Relaxed structures from a DFT study of an extra Br atom in amorphous TaN

They can include metastable forms, forms that only their symmetry keeps from distorting, and reference structures, such as a clean host or a free molecule. Many lattices were held, and may come from another functional. Learned potentials proposed many of the starting structures, and made any amorphous part.

A cell of the glass with one added Br atom (1 Br, 56 N and 56 Ta atoms), relaxed in r2SCAN:
113
Lattice="10.8388 -0.2124 0.128 -0.2173 11.0257 0.0145 0.1401 0.0187 11.3057" pbc="T T T"
N 4.309 10.686 0.236
Ta 9.42 3.438 0.412
N 6.942 7.515 0.383
N 1.592 9.277 0.623
N 7.972 1.894 0.685
Ta 5.807 9.276 0.842
Ta 0.102 10.949 0.81
Ta 0.396 5.713 1.056
N 10.03 7.252 1.063
N 5.455 2.127 1.311
N 5.118 4.979 1.281
Ta 1.178 2.741 1.439
N 2.182 0.778 1.488
Ta 6.847 3.719 1.479
Ta 3.932 3.463 1.659
Ta 3.45 6.484 1.725
Ta 8.196 0.11 1.919
N 2.223 4.798 1.873
Ta 3.142 9.965 1.956
N 10.463 3.725 2.24
Ta 6.306 6.48 2.196
Ta 8.516 8.192 2.192
N 10.198 0.755 2.409
Ta 0.63 8.33 2.357
N 2.673 8.05 2.747
N 0.169 6.335 3.078
Ta 5.735 1.141 3.238
Ta 9.095 4.995 3.166
N 7.061 4.741 3.322
N 4.034 2.531 3.437
N 4.598 6.319 3.446
Ta 5.827 9.342 3.416
N 7.799 1.551 3.496
N 1.224 2.561 3.531
Ta 2.624 1.012 3.611
Ta 9.841 2.304 3.723
Ta 1.199 4.702 3.835
N 7.019 7.623 3.758
N 4.051 10.426 3.819
N 9.871 8.347 3.883
N 1.278 10.21 3.886
Ta 10.07 10.346 3.868
Ta 2.553 8.701 4.713
Ta 7.16 3.099 4.758
N 8.96 6.133 4.999
Ta 0.055 7.051 5.046
Ta 3.938 5.713 5.127
N 2.091 6.56 5.105
Ta 6.991 5.82 5.233
Ta 8.228 8.408 5.174
N 10.249 0.864 5.343
Ta 7.92 0.379 5.385
N 2.618 4.072 5.398
N 5.542 4.31 5.433
N 5.96 1.382 5.521
Ta 4.239 2.726 5.454
Ta 1.042 2.618 5.635
N 2.849 1.156 5.767
Ta 4.352 10.799 5.843
N 4.067 8.773 6.12
N 6.78 9.621 6.092
Ta 1.028 10.828 6.06
Ta 9.512 4.311 6.199
N 1.144 8.69 6.187
N 5.324 6.527 6.332
N 8.135 2.394 6.422
Ta 1.551 5.214 6.83
N 9.062 8.139 6.968
N 7.701 5.033 7.227
N 10.585 5.995 7.185
Ta 5.721 8.206 7.271
Ta 9.736 1.444 7.451
N 4.341 3.115 7.542
N 1.134 1.745 7.64
Ta 5.612 4.879 7.635
N 10.282 10.358 7.589
Ta 6.143 1.941 7.719
Ta -0.031 8.299 7.834
Ta 2.703 9.082 7.758
Ta 8.286 9.872 7.77
Ta 3.251 1.171 7.909
N 9.931 3.471 8.194
Ta 8.195 6.72 8.2
Br 5.836 10.583 8.575
N 1.852 4.504 8.787
N 4.233 8.031 8.8
N 7.112 8.324 8.948
Ta 8.053 3.798 9.047
Ta 0.756 10.952 9.016
N 7.511 1.868 9.344
Ta 10.725 5.278 9.304
Ta 2.808 6.415 9.323
N 2.848 10.553 9.267
Ta 0.609 2.757 9.401
N 4.654 5.308 9.409
Ta 3.612 3.576 9.483
N 4.731 1.798 9.636
N 9.653 7.286 9.668
Ta 5.638 7.044 9.973
Ta 9.145 0.797 10.417
Ta 8.417 8.941 10.474
N 10.228 10.027 10.524
N 1.25 6.299 10.601
Ta 0.521 8.237 10.632
Ta 3.493 9.02 10.601
Ta 3.19 0.939 10.882
Ta 6.315 1.172 10.995
N 7.694 4.299 10.983
N 3.755 7.015 11.12
Ta 8.64 6.096 11.224
N 7.336 10.58 11.239
N 2.939 2.973 11.306
N 10.876 1.762 11.365

A cell of the glass after its guest was taken out (56 N and 56 Ta atoms), relaxed in r2SCAN:
112
Lattice="10.8388 -0.2124 0.128 -0.2173 11.0257 0.0145 0.1401 0.0187 11.3057" pbc="T T T"
Ta 9.483 3.472 0.403
N 6.964 7.546 0.378
N 4.326 10.769 0.489
N 8.037 1.916 0.647
N 1.517 9.256 0.624
Ta 5.804 9.24 0.896
Ta 0.013 10.968 0.854
N 5.442 2.261 1.078
Ta 0.435 5.744 1.062
N 10.034 7.276 1.056
N 5.123 5.002 1.322
Ta 6.882 3.73 1.401
N 2.038 0.774 1.495
Ta 1.243 2.741 1.499
Ta 3.521 6.462 1.738
Ta 3.973 3.457 1.754
Ta 8.119 0.162 1.862
N 2.255 4.809 1.909
Ta 2.977 9.981 1.988
Ta 6.389 6.454 2.157
Ta 8.527 8.228 2.196
N 10.467 3.697 2.294
Ta 0.591 8.338 2.413
Ta 5.415 0.75 2.521
N 10.14 0.848 2.474
N 2.74 8.037 2.796
Ta 9.091 4.963 3.144
N 0.106 6.359 3.068
N 7.041 4.721 3.293
N 7.205 1.479 3.371
Ta 5.152 8.593 3.435
Ta 2.827 1.098 3.515
N 4.397 2.588 3.535
N 1.313 2.618 3.592
N 4.708 6.503 3.564
N 7.045 7.623 3.736
Ta 9.934 2.267 3.943
Ta 1.154 4.741 3.883
N 9.803 8.407 3.918
N 1.308 10.251 3.881
N 4.045 10.373 3.874
Ta 10.056 10.425 3.897
Ta 7.059 3.092 4.676
Ta 2.467 8.695 4.732
N 8.935 6.133 4.971
N 1.99 6.514 5.029
Ta -0.013 7.102 5.068
Ta 7.697 0.401 5.234
Ta 6.99 5.833 5.206
Ta 8.105 8.559 5.165
Ta 3.933 5.887 5.344
N 10.743 0.877 5.385
N 2.749 4.172 5.439
Ta 4.256 2.718 5.542
N 5.549 4.343 5.494
N 2.931 1.093 5.73
N 8.614 2.337 5.737
Ta 1.317 2.653 5.746
N 5.965 1.518 5.836
Ta 4.58 10.675 5.896
N 4.037 8.516 5.982
Ta 9.531 4.369 6.13
Ta 1.093 10.799 6.053
N 6.629 9.767 6.179
N 1.152 8.652 6.273
N 5.467 6.504 6.497
Ta 1.505 5.292 6.817
N 8.914 8.267 6.951
Ta 9.805 1.373 7.248
N 10.488 6.083 7.211
N 7.733 5.041 7.256
Ta 5.641 8.309 7.317
N 1.211 1.686 7.641
N 4.331 3.05 7.645
N 10.288 10.327 7.577
Ta 5.672 4.762 7.67
Ta 2.777 9.038 7.745
Ta 8.174 10.022 7.779
Ta 6.035 1.769 7.936
Ta 10.684 8.234 7.935
Ta 3.293 1.036 7.979
N 9.937 3.406 8.069
Ta 8.155 6.781 8.216
N 1.867 4.517 8.802
N 4.244 8.05 8.856
Ta 8.117 3.756 9.02
N 7.004 8.578 8.959
Ta 0.752 10.959 9.037
N 7.594 1.734 9.246
Ta 0.577 2.747 9.348
Ta 10.748 5.296 9.277
Ta 2.845 6.42 9.324
N 4.676 5.314 9.376
N 2.821 10.481 9.364
Ta 3.529 3.589 9.48
N 4.799 1.481 9.567
N 9.648 7.326 9.622
Ta 5.688 7.109 9.98
Ta 9.174 0.811 10.392
Ta 8.383 8.973 10.448
N 10.207 10.047 10.527
N 1.25 6.322 10.582
Ta 0.502 8.259 10.605
Ta 3.507 9.01 10.693
Ta 3.16 0.932 10.932
Ta 6.367 1.145 10.919
N 7.744 4.306 10.947
Ta 8.662 6.132 11.199
N 3.76 7.003 11.15
N 7.351 10.582 11.205
N 3.017 2.945 11.339
N 10.899 1.801 11.373

A cell of the glass after its guest was taken out (56 N and 56 Ta atoms), relaxed in r2SCAN:
112
Lattice="10.8388 -0.2124 0.128 -0.2173 11.0257 0.0145 0.1401 0.0187 11.3057" pbc="T T T"
N 4.313 10.675 0.219
Ta 9.437 3.449 0.395
N 6.946 7.538 0.421
N 1.571 9.288 0.62
N 7.987 1.915 0.651
Ta 0.073 10.97 0.846
Ta 5.809 9.294 0.859
Ta 0.407 5.719 1.04
N 10.002 7.28 1.023
N 5.437 2.146 1.263
N 5.122 5.013 1.273
Ta 6.851 3.727 1.426
N 2.147 0.774 1.485
Ta 1.185 2.742 1.481
Ta 3.958 3.48 1.67
Ta 3.447 6.488 1.755
Ta 8.185 0.169 1.914
N 2.223 4.8 1.893
Ta 3.174 9.998 1.948
Ta 6.291 6.476 2.227
Ta 8.496 8.207 2.199
N 10.407 3.68 2.289
Ta 0.596 8.329 2.33
N 10.194 0.826 2.448
N 2.642 8.079 2.722
N 0.118 6.349 3.042
Ta 9.09 5.004 3.135
Ta 5.571 1.072 3.18
N 7.052 4.731 3.308
N 7.648 1.658 3.379
Ta 2.739 1.021 3.549
N 4.036 2.663 3.488
N 4.579 6.334 3.529
Ta 5.792 9.313 3.461
N 1.26 2.608 3.575
N 7.034 7.624 3.78
Ta 9.849 2.238 3.915
Ta 1.152 4.724 3.867
N 9.826 8.382 3.874
N 4.056 10.387 3.909
Ta 10.108 10.384 3.872
N 1.295 10.264 3.984
Ta 7.121 3.136 4.73
Ta 2.525 8.685 4.684
N 8.949 6.148 4.987
N 1.996 6.519 5.01
Ta 0.011 7.092 5.03
Ta 7.742 0.372 5.211
Ta 7.006 5.835 5.246
Ta 8.173 8.522 5.183
Ta 3.949 5.904 5.295
N 10.7 0.864 5.383
N 2.718 4.177 5.446
Ta 4.268 2.74 5.485
N 5.525 4.351 5.476
N 5.934 1.428 5.6
N 2.92 1.119 5.749
Ta 1.266 2.651 5.721
N 8.592 2.341 5.864
N 3.99 8.429 6.015
Ta 4.556 10.608 5.978
Ta 9.569 4.371 6.137
N 6.61 9.703 6.128
Ta 1.081 10.797 6.092
N 1.158 8.656 6.218
N 5.466 6.486 6.512
Ta 1.49 5.283 6.814
N 8.879 8.276 7.021
N 10.483 6.093 7.201
Ta 9.814 1.385 7.286
N 7.741 5.03 7.264
Ta 5.644 8.292 7.337
N 1.205 1.673 7.644
N 4.313 3.021 7.598
Ta 5.681 4.702 7.646
N 10.265 10.322 7.577
Ta 2.758 9.011 7.738
Ta 8.138 10.024 7.801
Ta 6.04 1.749 7.883
Ta 10.689 8.203 7.901
Ta 3.306 1.029 7.951
N 9.942 3.424 8.1
Ta 8.128 6.769 8.236
N 1.846 4.488 8.788
N 4.227 8.01 8.848
Ta 8.101 3.729 9.026
N 6.975 8.573 8.988
Ta 0.741 10.921 9.028
N 7.582 1.692 9.22
N 4.668 5.302 9.335
Ta 10.717 5.287 9.269
Ta 2.825 6.382 9.319
N 2.794 10.471 9.316
Ta 0.583 2.735 9.358
Ta 3.542 3.572 9.45
N 4.811 1.535 9.553
N 9.638 7.338 9.624
Ta 5.662 7.082 10.027
Ta 9.155 0.788 10.409
Ta 8.381 8.955 10.467
N 1.227 6.306 10.566
Ta 0.508 8.251 10.606
Ta 3.5 8.983 10.645
N 10.216 10.023 10.554
Ta 3.183 0.916 10.887
N 7.708 4.289 10.94
Ta 6.334 1.162 10.972
N 3.733 6.967 11.139
Ta 8.622 6.115 11.198
N 7.334 10.596 11.241
N 3.003 2.944 11.305
N 10.884 1.782 11.363

A cell of the glass after its guest was taken out (56 N and 56 Ta atoms), relaxed in r2SCAN:
112
Lattice="10.8388 -0.2124 0.128 -0.2173 11.0257 0.0145 0.1401 0.0187 11.3057" pbc="T T T"
Ta 9.457 3.452 0.405
N 6.958 7.526 0.409
N 4.335 10.785 0.474
N 8.014 1.918 0.625
N 1.502 9.261 0.635
Ta 5.833 9.285 0.866
Ta 0.012 10.972 0.853
N 5.426 2.291 1.043
N 10.013 7.289 1.038
Ta 0.401 5.732 1.058
N 5.135 5.027 1.296
Ta 6.87 3.736 1.434
N 2.058 0.752 1.506
Ta 1.224 2.727 1.495
Ta 3.963 3.499 1.732
Ta 3.476 6.499 1.755
Ta 8.146 0.184 1.859
N 2.242 4.823 1.908
Ta 3.02 9.932 1.987
Ta 6.309 6.476 2.229
Ta 8.496 8.215 2.216
N 10.46 3.702 2.286
Ta 0.549 8.354 2.403
Ta 5.426 0.812 2.542
N 10.159 0.871 2.458
N 2.595 8.009 2.744
Ta 9.085 4.978 3.145
N 0.107 6.358 3.063
N 7.223 1.636 3.29
N 7.042 4.736 3.326
Ta 2.8 1.063 3.535
N 4.35 2.593 3.5
N 4.596 6.33 3.545
Ta 5.787 9.273 3.486
N 1.306 2.612 3.586
N 7.035 7.613 3.787
Ta 9.933 2.274 3.936
Ta 1.159 4.739 3.87
N 9.803 8.407 3.932
N 1.303 10.234 3.893
N 3.996 10.288 3.86
Ta 10.042 10.426 3.896
Ta 7.086 3.096 4.719
Ta 2.531 8.663 4.699
Ta 7.597 0.295 5.025
N 8.952 6.135 4.98
N 1.998 6.506 5.043
Ta 0.005 7.095 5.055
Ta 8.134 8.52 5.202
Ta 7.015 5.816 5.258
Ta 3.966 5.878 5.291
N 10.742 0.873 5.375
N 2.754 4.171 5.414
Ta 4.249 2.707 5.505
N 5.547 4.335 5.522
N 2.927 1.067 5.736
N 8.628 2.317 5.738
Ta 1.333 2.645 5.741
Ta 4.573 10.681 5.83
N 5.986 1.515 5.865
N 4.018 8.505 6.038
Ta 1.093 10.778 6.046
Ta 9.557 4.37 6.13
N 1.173 8.657 6.226
N 6.621 9.771 6.291
N 5.464 6.498 6.507
Ta 1.492 5.244 6.821
N 8.94 8.256 7.012
Ta 9.807 1.373 7.218
N 10.509 6.073 7.214
N 7.74 5.024 7.263
Ta 5.649 8.293 7.344
N 1.21 1.678 7.641
N 4.3 3.056 7.625
N 10.301 10.316 7.56
Ta 5.678 4.745 7.685
Ta 2.78 9.043 7.764
Ta 8.186 9.987 7.787
Ta 6.01 1.809 7.931
Ta 10.731 8.185 7.924
Ta 3.299 1.025 7.981
N 9.936 3.402 8.063
Ta 8.145 6.769 8.23
N 1.855 4.507 8.805
N 4.238 8.05 8.88
Ta 8.118 3.741 9.028
N 7.008 8.557 8.984
Ta 0.756 10.948 9.02
N 7.601 1.689 9.198
Ta 0.571 2.738 9.334
Ta 10.73 5.29 9.288
Ta 2.816 6.424 9.319
N 4.651 5.318 9.367
N 2.811 10.475 9.379
Ta 3.534 3.581 9.478
N 4.771 1.518 9.579
N 9.644 7.321 9.632
Ta 5.668 7.085 10.018
Ta 9.171 0.793 10.379
Ta 8.4 8.947 10.469
N 10.214 10.028 10.533
N 1.24 6.306 10.592
Ta 0.516 8.242 10.6
Ta 3.5 8.995 10.706
Ta 3.156 0.935 10.943
Ta 6.35 1.15 10.92
N 7.719 4.298 10.954
N 3.729 6.988 11.143
Ta 8.638 6.117 11.205
N 7.357 10.583 11.205
N 2.992 2.95 11.339
N 10.892 1.797 11.357

A cell of the glass with one added Br atom (1 Br, 56 N and 56 Ta atoms), relaxed in r2SCAN:
113
Lattice="10.8388 -0.2124 0.128 -0.2173 11.0257 0.0145 0.1401 0.0187 11.3057" pbc="T T T"
N 4.318 10.723 0.202
Ta 9.413 3.471 0.443
N 6.916 7.507 0.38
N 1.549 9.297 0.601
N 7.989 1.909 0.752
Ta 5.799 9.282 0.805
Ta 0.056 10.971 0.793
N 10.046 7.273 1.032
Ta 0.39 5.714 1.053
Ta 3.958 3.344 1.255
N 5.088 4.925 1.251
N 2.189 0.813 1.418
Ta 1.132 2.716 1.448
Ta 6.881 3.753 1.524
N 5.598 2.157 1.636
Ta 3.434 6.398 1.718
N 2.262 4.702 1.879
Ta 3.114 9.972 1.912
Ta 8.202 0.106 1.958
Ta 6.266 6.465 2.209
Ta 8.5 8.169 2.172
N 10.467 3.742 2.274
N 10.207 0.776 2.418
Ta 0.614 8.338 2.36
N 2.666 8.028 2.678
N 0.165 6.337 3.059
Ta 9.097 4.989 3.199
Ta 5.724 1.049 3.342
N 3.99 2.556 3.34
N 7.053 4.741 3.352
Ta 5.827 9.278 3.384
N 7.786 1.569 3.508
N 4.565 6.347 3.454
Ta 2.662 1.015 3.577
N 1.228 2.541 3.56
N 7.032 7.585 3.747
Ta 9.851 2.28 3.752
Ta 1.203 4.693 3.82
N 1.284 10.168 3.798
Ta 10.037 10.321 3.833
N 4.054 10.357 3.782
N 9.847 8.322 3.859
Ta 2.548 8.654 4.652
Ta 7.168 3.096 4.813
N 8.96 6.142 5.015
N 2.078 6.527 5.045
Ta 0.051 7.046 5.026
Ta 3.947 5.733 5.177
Ta 8.204 8.413 5.162
Ta 7.963 0.341 5.316
N 10.267 0.862 5.309
Ta 4.236 2.692 5.338
Ta 7.007 5.801 5.262
N 2.68 4.066 5.422
N 5.516 4.289 5.428
N 5.968 1.326 5.527
N 2.799 1.135 5.684
Ta 1.093 2.653 5.667
Ta 4.342 10.732 5.793
Ta 1.023 10.75 5.962
N 4.03 8.687 6.089
N 6.735 9.631 6.091
Ta 9.557 4.321 6.225
N 1.14 8.652 6.161
N 8.274 2.453 6.419
N 5.358 6.455 6.43
Ta 1.539 5.23 6.792
N 8.999 8.188 6.969
N 10.565 6.024 7.203
Ta 5.691 8.221 7.245
N 7.742 5.038 7.256
Ta 9.852 1.448 7.415
N 10.27 10.366 7.52
Ta 6.592 1.965 7.581
Ta 5.678 4.688 7.603
N 1.163 1.78 7.695
N 4.575 2.808 7.692
Ta 2.665 9.063 7.732
Ta 3.135 1.13 7.812
Ta 8.229 9.928 7.759
Ta 10.749 8.116 7.92
Ta 8.162 6.739 8.208
N 10.003 3.451 8.258
Br 5.548 10.773 8.538
N 1.862 4.554 8.746
N 4.223 8.033 8.79
N 7.045 8.429 8.908
Ta 0.69 10.933 8.988
Ta 8.129 3.795 9.12
N 2.805 10.589 9.232
N 4.686 5.325 9.289
Ta 10.741 5.284 9.304
Ta 2.861 6.395 9.346
Ta 3.63 3.542 9.408
N 7.35 1.921 9.499
Ta 0.778 2.762 9.538
N 9.657 7.303 9.638
Ta 5.666 7.066 9.943
Ta 9.088 0.847 10.421
Ta 8.384 8.968 10.415
N 10.178 10.048 10.524
N 1.266 6.311 10.602
Ta 0.532 8.248 10.572
Ta 3.453 9.043 10.574
N 4.731 2.437 10.682
Ta 3.164 0.984 10.798
N 7.704 4.339 11.032
N 2.416 3.027 11.063
N 3.804 7.026 11.133
Ta 6.302 1.211 11.243
Ta 8.653 6.134 11.2
N 7.362 10.576 11.239
N 10.776 1.757 11.408

A cell of the glass after its guest was taken out (56 N and 56 Ta atoms), relaxed in r2SCAN:
112
Lattice="10.8388 -0.2124 0.128 -0.2173 11.0257 0.0145 0.1401 0.0187 11.3057" pbc="T T T"
N 4.358 10.73 0.186
Ta 9.407 3.468 0.401
N 6.918 7.51 0.408
N 1.562 9.292 0.614
N 7.993 1.91 0.721
Ta 5.806 9.296 0.815
Ta 0.09 10.969 0.794
Ta 0.388 5.726 1.042
N 10.025 7.297 1.018
Ta 3.945 3.335 1.265
N 5.076 4.922 1.256
N 2.226 0.818 1.429
Ta 1.122 2.715 1.44
Ta 6.874 3.753 1.492
N 5.599 2.15 1.611
Ta 3.426 6.404 1.721
Ta 8.219 0.103 1.924
N 2.25 4.715 1.887
Ta 3.149 9.975 1.901
N 10.452 3.745 2.239
Ta 6.249 6.453 2.234
Ta 8.479 8.184 2.181
N 10.223 0.792 2.417
Ta 0.6 8.328 2.35
N 2.667 8.051 2.675
N 0.128 6.341 3.046
Ta 9.086 4.982 3.18
Ta 5.751 1.047 3.303
N 3.984 2.528 3.348
N 7.049 4.732 3.342
Ta 5.791 9.284 3.423
N 7.808 1.55 3.512
N 4.549 6.31 3.49
Ta 2.594 1.046 3.602
N 1.212 2.588 3.581
Ta 9.864 2.3 3.773
Ta 1.181 4.721 3.82
N 7.014 7.587 3.771
Ta 10.049 10.34 3.84
N 4.025 10.393 3.797
N 9.822 8.337 3.868
N 1.26 10.222 3.858
Ta 2.513 8.673 4.647
Ta 7.17 3.095 4.803
N 8.947 6.128 5.012
N 2.019 6.506 5.004
Ta 0.018 7.064 5.029
Ta 8.17 8.466 5.173
N 10.272 0.848 5.321
Ta 4.223 2.725 5.325
Ta 3.938 5.849 5.254
Ta 7 5.809 5.253
Ta 7.937 0.367 5.367
N 5.519 4.303 5.448
N 5.95 1.362 5.471
N 2.711 4.107 5.468
N 2.883 1.126 5.689
Ta 1.122 2.657 5.708
Ta 4.541 10.607 5.849
N 4.014 8.45 5.96
Ta 1.052 10.787 6.017
N 6.619 9.684 6.099
Ta 9.524 4.326 6.219
N 1.14 8.655 6.183
N 8.206 2.389 6.444
N 5.421 6.431 6.504
Ta 1.488 5.239 6.784
N 8.938 8.23 6.981
N 10.514 6.06 7.206
N 7.744 5.033 7.3
Ta 5.643 8.255 7.28
Ta 9.851 1.42 7.418
Ta 6.458 1.798 7.596
Ta 5.71 4.634 7.618
N 10.284 10.358 7.57
N 1.23 1.733 7.679
N 4.565 2.817 7.692
Ta 2.757 9.031 7.683
Ta 3.289 1.038 7.787
Ta 8.173 9.956 7.783
Ta 10.704 8.198 7.907
N 10.027 3.443 8.227
Ta 8.139 6.769 8.226
N 1.867 4.549 8.735
N 4.224 8.021 8.802
N 6.977 8.564 8.945
Ta 0.77 10.929 9
Ta 8.136 3.744 9.096
N 2.941 10.585 9.211
N 4.709 5.327 9.279
Ta 10.736 5.287 9.285
Ta 2.868 6.384 9.343
N 7.337 1.793 9.399
Ta 3.636 3.552 9.397
Ta 0.798 2.75 9.514
N 9.664 7.32 9.621
Ta 5.67 7.108 9.978
Ta 9.116 0.826 10.411
Ta 8.39 8.968 10.437
N 10.21 10.044 10.517
N 1.249 6.317 10.58
Ta 0.538 8.256 10.566
Ta 3.467 9.057 10.572
N 4.743 2.457 10.679
Ta 3.206 0.993 10.792
N 7.683 4.323 10.982
N 2.425 3.03 11.064
N 3.785 7.006 11.132
Ta 6.33 1.208 11.196
Ta 8.634 6.135 11.172
N 7.36 10.574 11.212
N 10.792 1.752 11.383

A cell of the glass with one added Br atom (1 Br, 56 N and 56 Ta atoms), relaxed in r2SCAN:
113
Lattice="11.1741 0.145 -0.0161 0.1468 11.2452 0.08 -0.0188 0.0754 10.7747" pbc="T T T"
N 7.547 1.548 0.125
N 2.364 1.946 0.115
N 9.975 4.058 0.06
Ta 3.841 3.61 0.275
Ta 10.41 6.247 0.394
Ta 1.912 7.947 0.368
Ta 7.74 8.039 0.498
Ta 10.5 9.394 0.465
Ta 6.822 4.976 0.595
N 3.086 10.042 0.702
Ta 3.722 0.649 0.965
Ta 5.267 9.489 1.003
Ta 7.991 10.901 1.136
N 10.703 2.046 1.323
N 9.692 7.813 1.543
Ta 6.349 2.194 1.587
N 3.853 5.263 1.613
Ta 1.702 5.113 1.709
N 3.874 7.903 1.661
N 5.58 0.166 1.843
N 7.862 3.781 1.885
N 0.982 8.885 1.923
N 9.89 10.599 2.011
Ta 1.644 2.337 2.142
N 6.682 6.45 2.055
Ta 9.926 3.829 2.173
N 7.354 9.214 2.25
N 10.88 5.624 2.463
N 7.957 1.087 2.668
Ta 2.86 9.382 2.73
Ta 4.146 3.641 2.931
Ta 9.919 1.115 3.045
Ta 0.431 7.303 3.115
Br 1.168 0.124 3.273
Ta 3.853 6.518 3.291
Ta 9.522 9.065 3.281
Ta 7.056 4.856 3.463
N 0.278 2.844 3.624
Ta 6.908 7.713 3.607
Ta 4.432 0.524 3.686
N 5.795 2.464 3.667
N 2.516 4.904 3.787
N 2.279 7.66 4.067
N 5.125 5.034 4.174
N 8.8 4.215 4.354
N 5.046 7.847 4.422
Ta 7.291 1.293 4.536
Ta 9.308 6.255 4.607
N 11.046 9.559 4.627
N 3.496 10.217 4.656
N 8.527 8.457 4.921
N 9.383 1.434 5.05
Ta 2.383 3.055 5.027
N 6.209 11.087 5.016
Ta 10.376 3.34 5.219
N 7.187 6.323 5.261
N 11.233 6.826 5.281
N 4.015 1.66 5.5
Ta 5.246 3.4 5.547
Ta 2.135 6.041 5.578
Ta 1.937 9.072 5.619
N 1.268 1.43 5.803
Ta 5.108 9.46 5.883
Ta 11.132 11.391 5.903
Ta 5.018 6.218 5.956
N 7.118 2.631 6.147
N 0.887 4.052 6.16
N 3.577 4.512 6.213
Ta 10.219 8.489 6.173
Ta 7.707 4.731 6.449
Ta 2.924 0.224 6.548
Ta 7.432 8.081 6.62
Ta 5.796 0.818 6.999
Ta 10.836 5.65 7.019
N 0.515 9.516 7.143
Ta 8.732 1.917 7.231
N 9.57 3.9 7.241
N 3.28 9.474 7.166
N 6.774 9.999 7.245
N 5.43 7.791 7.403
N 9.597 11.168 7.358
Ta 0.975 2.394 7.583
N 1.562 6.39 7.628
N 5.03 2.698 7.86
Ta 3.325 7.521 7.898
Ta 4.083 4.473 8.264
N 1.831 0.489 8.409
N 7.27 1.063 8.411
N 4.573 11.253 8.409
Ta 0.446 7.976 8.621
N 2.135 3.657 8.723
Ta 6.337 6.341 8.747
Ta 8.972 7.449 8.679
Ta 8.323 10.249 8.713
Ta 11.204 11.181 8.727
Ta 5.636 9.29 8.935
Ta 3.44 1.725 9.04
N 10.817 2 9.036
Ta 8.916 4.517 9.129
N 10.692 6.126 9.088
Ta 3.041 10.135 9.434
Ta 6.578 2.78 9.451
Ta 1.664 5.591 9.585
N 5.363 4.801 9.938
N 0.939 9.567 9.942
N 8.107 6.193 10.244
N 9.597 11.122 10.23
Ta 0.777 3.203 10.421
N 5.803 7.768 10.355
N 6.942 10.038 10.389
Ta 9.426 1.96 10.5
N 4.946 1.991 10.571
Ta 4.206 6.591 10.808

A cell of the glass after its guest was taken out (56 N and 56 Ta atoms), relaxed in r2SCAN:
112
Lattice="11.1741 0.145 -0.0161 0.1468 11.2452 0.08 -0.0188 0.0754 10.7747" pbc="T T T"
N 7.551 1.551 0.122
N 2.365 1.929 0.112
N 9.992 4.029 0.079
Ta 3.845 3.603 0.286
Ta 10.412 6.239 0.399
Ta 1.914 7.972 0.389
Ta 7.736 8.045 0.505
Ta 10.514 9.394 0.477
Ta 6.826 4.984 0.595
N 3.068 10.013 0.679
Ta 3.699 0.612 0.968
Ta 5.288 9.52 1.003
Ta 8.03 10.914 1.131
N 10.791 1.987 1.349
N 9.701 7.809 1.549
Ta 6.356 2.199 1.583
N 3.844 5.281 1.613
Ta 1.695 5.093 1.709
N 3.873 7.956 1.699
N 5.568 0.191 1.864
N 7.885 3.789 1.867
N 0.969 8.971 1.962
N 9.941 10.613 2.027
N 6.708 6.445 2.077
Ta 1.627 2.269 2.159
Ta 9.945 3.79 2.189
N 7.386 9.229 2.269
N 10.877 5.608 2.476
N 7.984 1.104 2.672
Ta 2.814 9.44 2.713
Ta 4.146 3.658 2.93
Ta 9.939 1.082 3.061
Ta 0.442 7.306 3.115
Ta 3.837 6.539 3.29
Ta 9.536 9.069 3.277
Ta 7.029 4.808 3.466
Ta 6.917 7.722 3.602
Ta 4.361 0.557 3.668
N 5.825 2.519 3.668
N 0.337 2.704 3.658
N 2.505 4.886 3.783
N 2.274 7.678 4.063
N 5.106 5.055 4.168
N 8.786 4.208 4.357
N 5.048 7.872 4.416
Ta 7.283 1.3 4.538
Ta 9.334 6.236 4.573
N 11.083 9.68 4.601
N 3.361 10.291 4.624
N 8.546 8.472 4.924
Ta 2.373 3.004 5.011
N 6.178 11.111 5.007
N 9.374 1.416 5.061
Ta 10.367 3.334 5.224
N 7.201 6.323 5.224
N 11.25 6.83 5.258
N 4.021 1.669 5.502
Ta 5.242 3.418 5.549
Ta 2.138 6.031 5.572
Ta 1.928 9.06 5.636
N 1.258 1.337 5.723
Ta 5.017 6.23 5.949
Ta 5.097 9.485 5.864
Ta 11.093 11.382 5.932
N 7.108 2.631 6.154
N 0.881 4.022 6.157
N 3.574 4.518 6.219
Ta 10.249 8.492 6.155
Ta 7.712 4.74 6.431
Ta 2.926 0.223 6.532
Ta 7.441 8.09 6.61
Ta 5.784 0.833 6.997
Ta 10.839 5.654 6.999
N 3.289 9.469 7.143
Ta 8.724 1.923 7.244
N 9.557 3.91 7.241
N 0.511 9.511 7.153
N 6.765 10 7.231
N 5.437 7.791 7.394
N 9.582 11.188 7.388
Ta 0.984 2.347 7.548
N 1.564 6.388 7.627
N 5.019 2.702 7.866
Ta 3.332 7.518 7.898
Ta 4.063 4.475 8.27
N 1.83 0.474 8.393
N 7.25 1.067 8.416
N 4.572 11.244 8.406
Ta 0.44 7.969 8.628
N 2.111 3.639 8.726
Ta 6.345 6.325 8.732
Ta 8.972 7.454 8.681
Ta 8.303 10.262 8.726
Ta 11.189 11.188 8.744
Ta 5.646 9.28 8.93
Ta 3.439 1.722 9.039
N 10.823 2.001 9.043
Ta 8.927 4.501 9.141
N 10.69 6.111 9.083
Ta 3.043 10.125 9.422
Ta 6.572 2.783 9.455
Ta 1.665 5.595 9.594
N 5.352 4.813 9.942
N 0.935 9.566 9.938
N 8.122 6.191 10.244
N 9.598 11.114 10.242
N 5.811 7.749 10.349
Ta 0.799 3.177 10.402
N 6.938 10.042 10.405
Ta 9.438 1.967 10.529
N 4.937 1.992 10.577
Ta 4.192 6.609 10.812
